## Ca₂Pd₃Be in R3̄m
r²SCAN results
density: 6.46 g/cm^3
decomposition energy ΔEd (compound minus competing phases): 25 meV/atom
E_coh: 4.01 eV per atom
D(EF): 0.30 per eV per atom

## Ca3FeRhO6 in R-3c
r²SCAN results
density: 4.79 g/cm^3
decomposition energy ΔEd (compound minus competing phases): 15 meV/atom
E_coh: 5.42 eV per atom

## KTiMnH7 in C2/m
GGA-PBE results
density: 2.71 g/cm^3
E_coh: 2.77 eV per atom

## Cs₃VO₄ in I4̄3m
r²SCAN results
density: 4.41 g/cm^3
E_coh: 4.52 eV per atom

## Rb₂PtAl₂S₅ in Imm2
r2SCAN+rVV10 results
density: 3.87 g/cm^3
decomposition energy ΔEd (compound minus competing phases): 86 meV/atom
E_coh: 4.32 eV per atom

## CaAlOsO₅ in C2/c
r²SCAN results
density: 5.79 g/cm^3
decomposition energy ΔEd (compound minus competing phases): 11 meV/atom
E_coh: 5.91 eV per atom

## Mn₂Au₅ in C2/m
r²SCAN results
density: 15.42 g/cm^3
decomposition energy ΔEd (compound minus competing phases): 7 meV/atom
E_coh: 3.62 eV per atom
D(EF): 0.25 per eV per atom

## Ba₂Sb₂As in Fmmm
GGA-PBE results
density: 5.66 g/cm^3
decomposition energy ΔEd (compound minus competing phases): 44 meV/atom
E_coh: 3.28 eV per atom
D(EF): 0.38 per eV per atom